Calculated properties

optPBE-vdW predicts that the (001) surface of Ta-W-Mo compound TaW2Mo8 (C2/m) (11.9 Å film) (remark: doubtful: it includes the strain energy of another functional's geometry) has a surface formation energy of 3.30 J m-2.
PET-OMat-S (machine-learned potential) predicts that the (11-20) surface of Sr-Ca-Ni compound SrCaNi3 (P3m1) (8.0 Å film) has a surface formation energy of 0.85 J m-2.
MEAM (force field) gives the (100) surface of Pd-Ni compound Pd3Ni7 (C2/m) (19.1 Å film) a surface formation energy of 1.85 J m-2.
r2SCAN gives the (110) surface of Zr4NbPd3 (P4/mmm) (7.2 Å film) a surface formation energy of 1.72 J m-2.
BEEF-vdW predicts that the (101) surface of Hf-Cu-Zn compound Hf4CuZn (P4/mcc) (5.9 Å film) (remark: doubtful: it includes the strain energy of another functional's geometry) has a surface formation energy of 1.84 J m-2.
MS-PBEl predicts that the (10-10) surface of Mg-Y-Pt-Pd compound Mg3Y3PtPd2 (P-62m) (12.6 Å film) (remark: doubtful: it includes the strain energy of another functional's geometry) has a surface formation energy of 1.19 J m-2.
HSE06 predicts that the (001) surface of SrRhAs (strontium rhodium arsenide) (P2_13) (13.0 Å film) (remark: doubtful: it includes the strain energy of another functional's geometry) has a surface formation energy of 1.05 J m-2.
PET-MAD-S 1.6 (machine-learned potential) predicts that a V2CSn MAX phase(11-20) slab (6.2 Å film) has a surface formation energy of 2.21 J m-2.
LDA gives the (001) surface of Ca4Sn2N (I41/amd) (14.3 Å film) (remark: doubtful: it includes the strain energy of another functional's geometry) a surface formation energy of 0.74 J m-2.
PET-OMAD-S (machine-learned potential) gives the (001) surface of Pd-In-Ga compound Pd8InGa2 (Immm) (12.1 Å film) a surface formation energy of 1.61 J m-2.
PBEsol gives the (110) surface of Hf4O (Fdd2) (14.9 Å film) a surface formation energy of 2.30 J m-2.
SevenNet-0 (machine-learned potential) predicts that the (110) surface of TiTaIn2 (P4/mmm) (4.1 Å film) has a surface formation energy of 1.19 J m-2.
r2SCAN predicts that the (10-11) surface of Ta-W-Mo compound TaW2Mo2 (R-3m) (11.2 Å film) has a surface formation energy of 3.83 J m-2.
r²SCAN+SOC gives the (0001) surface of Mo3InS3 (molybdenum indium sulfide) (P6_3/m) (6.6 Å film) (remark: doubtful: it includes the strain energy of another functional's geometry) a surface formation energy of 1.03 J m-2.
PBEsol predicts that the (001) surface of MoSi2 (Pnma) (12.5 Å film) has a surface formation energy of 2.89 J m-2.
PBEsol predicts that a ReSeTe(001) slab (F-43m) (15.3 Å film) has a surface formation energy of 0.63 J m-2.
MS1 gives the (100) surface of GaAlSb2 (Pmn21) (8.7 Å film) (remark: doubtful: it includes the strain energy of another functional's geometry) a surface formation energy of 0.54 J m-2.
r2SCAN gives the (11-20) surface of Hf2PtNiSi2 (R3m) (6.3 Å film) a surface formation energy of 2.33 J m-2.
r2SCAN predicts that the (100) surface of Y-Zr-Bi compound YZrBi (I4/mmm) (4.3 Å film) has a surface formation energy of 1.29 J m-2.
r2SCAN gives the (110) surface of Ti2InAl (P4/mmm) (6.1 Å film) a surface formation energy of 1.59 J m-2.
PBEsol gives the (101) surface of SrNi2Ge2 (I4/mmm) (3.8 Å film) a surface formation energy of 1.15 J m-2.
HSE06 predicts that the (001) surface of weissbergite (thallium antimony sulfide) (11.2 Å film) has a surface formation energy of 0.10 J m-2.
PET-OMat-S (machine-learned potential) predicts that the (11-20) surface of Pt-Pd-Ni compound Pt2PdNi4 (R3m) (4.0 Å film) has a surface formation energy of 1.97 J m-2.
PBEsol predicts that the (110) surface of Mg-Zr-Pd compound MgZrPd2 (P4/mmm) (9.1 Å film) has a surface formation energy of 1.36 J m-2.